{"compound": "Nb3Ru4Cu", "space_group": "I4/mmm", "method": "WC", "calculated band-gap energy [eV]": 0.00}
{"compound": "RuBr3", "space_group": "C2/m", "method": "r2SCAN+rVV10", "lowest zone-center optical phonon frequency (negative if imaginary) [1/cm]": 66.27}
{"compound": "Ca3Cd2Cu2As4", "space_group": "P-3m1", "system": "-0.75% biaxial strain in the (11-20) plane", "method": "PET-MAD-S 1.6+D3(BJ) (machine-learned potential)", "lowest zone-center optical phonon frequency (negative if imaginary) [1/cm]": 51.06}
{"compound": "Ba4Mg2AgAuSn4", "space_group": "Imm2", "method": "DFT-r2SCAN", "D_calc [g/cc]": 5.634, "nearest-neighbor distance averaged over all atoms [Å]": 3.084, "a [Å]": 4.856, "b lattice parameter [Å]": 19.77, "c-axis lattice parameter [Å]": 8.457, "avg. NN distance at the Ag site (3 neighbors) [Å]": 2.826}
{"compound": "α-GeTe", "system": "+3% strain applied along the [11-20] axis", "method": "WC", "E_strained − E_unstrained [meV per atom]": 5.385, "tension-positive uniaxial stress [GPa]": 2.277}
{"compound": "LiTaIrIn", "space_group": "F-43m", "method": "DFT-PBEsol", "lowest zone-center optical phonon frequency (negative if imaginary) [1/cm]": 148.4, "direction-averaged optical dielectric constant": 20.76, "average κ_L at 300 K [W/(m·K)]": 13.95, "average κ_L at 300 K (isotopically pure) [W/(m·K)]": 14.01, "directionally averaged long-wavelength refractive index": 4.556, "n_e − n_o": 0.000}
{"compound": "GaPO2S2", "space_group": "P1", "method": "DFT-PBEsol", "B_0 [GPa]": 26}
{"compound": "V6Mo3Ti2Cr", "space_group": "Immm", "method": "DFT-HSE06", "ΔE_f [eV/atom]": 0.06}
{"compound": "KNa2CuO2", "space_group": "I4/mmm", "method": "LAK", "calculated band-gap energy [eV]": 2.18}
{"compound": "V3IrRh2", "space_group": "C2/m", "method": "DFT-r2SCAN", "ΔE_f [eV/atom]": -0.46}
{"compound": "In2GaNSb2", "space_group": "P-4m2", "method": "PET-OMat-S (machine-learned potential)", "G_H [GPa]": 20.63, "Hill-averaged Young's modulus [GPa]": 54.88, "elastic modulus C11 [GPa]": 80.76, "elastic modulus C12 [GPa]": 42.49, "elastic modulus C13 [GPa]": 42.67, "elastic modulus C33 [GPa]": 69.29}
{"compound": "BaSrPdAg", "space_group": "Amm2", "system": "biaxially strained by +2% in the (001) plane", "method": "PET-OMat-S (machine-learned potential)", "E_strained − E_unstrained [meV per atom]": 3.406, "mean in-plane stress (negative in compression) [GPa]": 0.840}